r2SCAN+rVV10 run on pseudomorphic Al overlayer on clean cubic TaN(100) (remark: this method missed its lab check on wetting; depends on the slab's thickness, as the crystal is unstable; includes a change of the substrate itself; a soft, vacancy-free slab, unlike the real crystal) finished: energy change per atom on transferring metal from its unstrained bulk to monolayer 1 (negative when it wets) = -0.06 eV, differential formation energy per atom of monolayer 2 (reference: unstrained bulk metal) = 0.11 eV, Δγ = (EML/sub − E_sub − N E_bulk)/A = -0.10 J/m^2